Simulation summary

PBEsol+DMFT predicts that AuNiP (P4/nmm) has a maximum PM-phase persistent d-shell moment of 0.066 μB, a maximum instantaneous local moment of a d shell of 0.991 μB and a m*/m_band of 1.155.
PBEsol+DMFT predicts that MnFe6 (C2/m) (uniaxially strained by +1% along [010]) (remark: not the ground state) has a maximum PM-phase persistent d-shell moment of 0.655 μB, a maximum instantaneous local moment of a d shell of 2.147 μB and a m*/m_band of 1.893.
PBEsol+DMFT predicts that vanadium(II) selenide (P63/mmc) (+1.2% (10-10) biaxial strain) (remark: not the ground state) has a maximum PM-phase persistent d-shell moment of 2.961 μB and a maximum instantaneous local moment of a d shell of 3.106 μB.
PBEsol+DMFT gives Zr4MoN4 (I4/m) (-0.75% (001) biaxial strain) a maximum PM-phase persistent d-shell moment of 0.128 μB, a maximum instantaneous local moment of a d shell of 1.726 μB and a m*/m_band of 1.082.
PBEsol+DMFT gives VSn2S2Te2Se2 (C2/m) a maximum PM-phase persistent d-shell moment of 1.245 μB, a maximum instantaneous local moment of a d shell of 2.128 μB and a m*/m_band of 1.797.
PBEsol+DMFT predicts that Nb5Se2 (I4/mmm) has a maximum PM-phase persistent d-shell moment of 0.131 μB, a maximum instantaneous local moment of a d shell of 1.736 μB and a m*/m_band of 1.116.
PBEsol+DMFT gives alpha-molybdenum diboride (P6/mmm) a maximum PM-phase persistent d-shell moment of 0.143 μB, a maximum instantaneous local moment of a d shell of 1.745 μB and a m*/m_band of 1.137.
PBEsol+DMFT gives MoPt2 (Immm) (under an applied pressure of 12 GPa) a maximum PM-phase persistent d-shell moment of 0.097 μB, a maximum instantaneous local moment of a d shell of 1.772 μB and a m*/m_band of 1.073.